ZrNiZnSi₂ in I-4m2, no. 119
functional: DFT-LDA
energy of formation: -0.6 eV per atom